Simulation summary

| compound | symmetry | case | theory | result |
|---|---|---|---|---|
| LaTl5S4 | C2/m | - | DFT-PBEsol | formation energy -0.78 eV per atom |
| ZrNbRuC | P-6m2, No. 187 | (11-20) surface plane, thickness t = 7.8 Å | DFT-HSE06 | work function Φ 3.51 eV |
| Ra2ZnTeO6 | Fm-3m, No. 225 | neutral interstitial Li atom, 30-atom supercell, referenced to the pure elements | DFT-PBEsol | E_form 0.11 eV |
| Li5NBr2 | Immm, No. 71 | (010) surface plane, thickness t = 14.9 Å | HISS | valence band maximum below the vacuum level 3.89 eV |